Simulation summary

[DFT-PBEsol] YMnCrSi2 (I-4m2) (remark: doubtful: the result may have an error that comes from the set-up or the analysis): spin polarization ratio near the Fermi energy = 12.80 %
[DFT-PBEsol] (11-20) Co2NiAl surface (R3m), 5.1 Å film: electron work function = 4.41 eV
[hybrid DFT (HSE06)] (100) Bi2SSe2 surface (Pnma), 11.5 Å film: avg. NN distance rNN = 2.689 Å, height difference between the highest and lowest nuclei in the film = 11.38 Å, shortest interatomic contact = 2.635 Å
[DFT-PBEsol] BaSr2Ru3O9 (R3m): atomic volume = 12.9 Å3/atom
[DFT (r2SCAN)] NaAgF6 (R-3), K_{Na} center, 1 in 4: unit-cell edge length a = 5.172 Å, lattice parameter c = 14.70 Å, average of the 6 shortest interatomic distances from the doping site = 2.615 Å, per-atom volume change ΔV/V0 = 4.656 %
[DFT (r2SCAN)] Ti3Ag4 (I4/mmm), neutral Ti vacancy (next to 6 Ag and 8 Ti), 35-atom cell (remark: doubtful): average displacement of first-nearest-neighbor atoms away from the defect site = -0.037 Å, largest host-atom relaxation distance = 0.231 Å
[hybrid DFT (HSE06)] (010) LiCN surface (Pnma), 9.1 Å film: ionization energy = 8.83 eV
[DFT-PBEsol] K2SCl6 (C2/m): atomic volume = 24.9 Å3/atom
[DFT (r2SCAN)] Mo4CdGeC2 (Amm2): unit-cell edge length a = 13.30 Å, b lattice parameter = 3.104 Å, lattice parameter c = 5.375 Å, ρ = 8.870 g/cm^3, avg. NN distance rNN = 2.289 Å, mean Cd–neighbor distance (12 nearest neighbors) = 3.063 Å
[DFT (r2SCAN)] Sc4CN (P2/m), v_{Sc} (q = 0) center (next to 1 C and 2 N), 24-atom cell, from the pure elements: defect formation energy = 3.08 eV
[r2SCAN-L] Ag2Te2Se (P-1), Pb_{Ag} center (next to 3 Ag and 5 Te), 1 in 12 (remark: doubtful: it includes the strain energy of another functional's geometry): substitutional energy = -0.22 eV
[TM] CdHg2Zn2Te5 (P1), Al_{Zn} center (site 2 of 2), 1 in 6 (remark: doubtful: it includes the strain energy of another functional's geometry): substitutional energy = 0.79 eV
[r2SCAN+D3(BJ)-ATM] LiBaInCl6 (P312), Cl_{i} (q = 0) center, 27-atom cell: net spin magnetic moment per cell = 1 μ_B, maximum site-projected spin moment = 0.532 μ_B
[PBEsol+SOC] (100) U2Ir2Sn surface (P4/mbm), 7.6 Å film (remark: doubtful): N(E) within ~0.2 eV of EF = 2.166 states/eV per atom, maximum site-projected spin moment = 1.621 μ_B, maximum absolute site-resolved orbital moment m_orb = 2.080 μ_B
[DFT-PBEsol] TiNb5Ni6 (Immm): N(E) within ~0.4 eV of EF = 0.996 states/eV per atom
[DFT-PBEsol] Mg2Au2Ag (P4/mbm): lowest zone-centre optic mode frequency (negative when imaginary) = 30.12 1/cm